Computed values

At the r2SCAN level, tetragonal Sr2Pd4Ge3Bi (No. 115) shows an absorption of a small sphere in water (400 to 700 nm) of 34 μm²/μm³ and an absorption of a small sphere in water (700 to 1350 nm) of 4.4 μm²/μm³. At the r2SCAN level, tetragonal ZrNi2Ge2 (No. 129) shows an absorption of a small sphere in water (400 to 700 nm) of 13 μm²/μm³ and an absorption of a small sphere in water (700 to 1350 nm) of 5.6 μm²/μm³. According to r2SCAN, cubic Co4RhIr (No. 216) has an absorption of a small sphere in water (400 to 700 nm) of 14 μm²/μm³ and an absorption of a small sphere in water (700 to 1350 nm) of 3.6 μm²/μm³. At the r2SCAN level, tetragonal MgGa2Sn (No. 123) shows an absorption of a small sphere in water (400 to 700 nm) of 5.0 μm²/μm³ and an absorption of a small sphere in water (700 to 1350 nm) of 1.1 μm²/μm³. According to r2SCAN, monoclinic Y4Mg5Ag (No. 12) has an absorption of a small sphere in water (400 to 700 nm) of 22 μm²/μm³ and an absorption of a small sphere in water (700 to 1350 nm) of 6.5 μm²/μm³. According to r2SCAN, monoclinic NiTi6N3 (No. 11) has an absorption of a small sphere in water (400 to 700 nm) of 15 μm²/μm³ and an absorption of a small sphere in water (700 to 1350 nm) of 5.3 μm²/μm³. At the r2SCAN+rVV10 level, Ag4SbTe4 (C2/m) shows an absorption of a small sphere in water (400 to 700 nm) of 11 μm²/μm³ and an absorption of a small sphere in water (700 to 1350 nm) of 5.1 μm²/μm³. According to r2SCAN, cubic TaNbCrFe (No. 216) has an absorption of a small sphere in water (400 to 700 nm) of 8.6 μm²/μm³ and an absorption of a small sphere in water (700 to 1350 nm) of 3.1 μm²/μm³. According to r2SCAN, orthorhombic Pd3Bi (No. 59) has an absorption of a small sphere in water (400 to 700 nm) of 17 μm²/μm³ and an absorption of a small sphere in water (700 to 1350 nm) of 4.8 μm²/μm³. At the r2SCAN level, hexagonal La6NiGe2 (No. 189) shows an absorption of a small sphere in water (400 to 700 nm) of 16 μm²/μm³ and an absorption of a small sphere in water (700 to 1350 nm) of 4.9 μm²/μm³. According to r2SCAN, VFe2Pt (P4/mmm) has an absorption of a small sphere in water (400 to 700 nm) of 8.7 μm²/μm³ and an absorption of a small sphere in water (700 to 1350 nm) of 3.2 μm²/μm³. According to r2SCAN, tetragonal Ag2Zn3 (No. 139) has an absorption of a small sphere in water (400 to 700 nm) of 13 μm²/μm³ and an absorption of a small sphere in water (700 to 1350 nm) of 2.5 μm²/μm³. At the r2SCAN level, trigonal LaRhPtIn (No. 164) shows an absorption of a small sphere in water (400 to 700 nm) of 19 μm²/μm³ and an absorption of a small sphere in water (700 to 1350 nm) of 5.8 μm²/μm³. At the r2SCAN+rVV10 level, monoclinic Sn6AsTe3Se2 (No. 12) shows an absorption of a small sphere in water (400 to 700 nm) of 8.5 μm²/μm³ and an absorption of a small sphere in water (700 to 1350 nm) of 1.5 μm²/μm³. According to r2SCAN, orthorhombic Sc6Pd5Si (No. 65) has an absorption of a small sphere in water (400 to 700 nm) of 26 μm²/μm³ and an absorption of a small sphere in water (700 to 1350 nm) of 7.4 μm²/μm³. At the r2SCAN level, tetragonal Sr5Pt2Ag (No. 140) shows an absorption of a small sphere in water (400 to 700 nm) of 36 μm²/μm³ and an absorption of a small sphere in water (700 to 1350 nm) of 7.5 μm²/μm³. At the r2SCAN level, tetragonal Pd7AuSb2 (No. 139) shows an absorption of a small sphere in water (400 to 700 nm) of 20 μm²/μm³ and an absorption of a small sphere in water (700 to 1350 nm) of 5.3 μm²/μm³. At the r2SCAN+rVV10 level, rhombohedral SrCa2P (No. 166) shows an absorption of a small sphere in water (400 to 700 nm) of 30 μm²/μm³ and an absorption of a small sphere in water (700 to 1350 nm) of 16 μm²/μm³. At the r2SCAN level, cubic Y2NiRu (No. 225) shows an absorption of a small sphere in water (400 to 700 nm) of 19 μm²/μm³ and an absorption of a small sphere in water (700 to 1350 nm) of 6.0 μm²/μm³. At the r2SCAN level, tetragonal La2AgSn8 (No. 123) shows an absorption of a small sphere in water (400 to 700 nm) of 14 μm²/μm³ and an absorption of a small sphere in water (700 to 1350 nm) of 2.3 μm²/μm³. At the r2SCAN level, tetragonal La5Zn4Ge (No. 123) shows an absorption of a small sphere in water (400 to 700 nm) of 19 μm²/μm³ and an absorption of a small sphere in water (700 to 1350 nm) of 5.1 μm²/μm³. At the r2SCAN level, Sr2Mg4Zn3Al (P-4m2) shows an absorption of a small sphere in water (400 to 700 nm) of 24 μm²/μm³ and an absorption of a small sphere in water (700 to 1350 nm) of 3.3 μm²/μm³. According to r2SCAN+rVV10, hexagonal BaLa3Se4 (No. 194) has an absorption of a small sphere in water (400 to 700 nm) of 18 μm²/μm³ and an absorption of a small sphere in water (700 to 1350 nm) of 29 μm²/μm³. According to r2SCAN+rVV10, monoclinic Y4GeBiTe2 (No. 10) has an absorption of a small sphere in water (400 to 700 nm) of 13 μm²/μm³ and an absorption of a small sphere in water (700 to 1350 nm) of 4.0 μm²/μm³.